formula  space group  case  theory  E_strain [meV per atom]  ⟨σ∥⟩ (tension positive) [GPa]
In3Ga4Sb4As3  R3m  +3.6% biaxial strain in the (0001) plane  DFT-PBEsol  22.05  3.286
Ba3SSe2  P-3m1  +2% (11-20) biaxial strain  DFT-PBEsol  6.163  1.479
Cd2Co2La4Zn  Pm  -1.5% (001) biaxial strain  MACE-MPA-0 (machine-learned potential)  2.812  -1.187
HfSiO4  I41/amd  +1% biaxial strain in the (001) plane, other dimensions held  DFT (r2SCAN)  3.036  4.990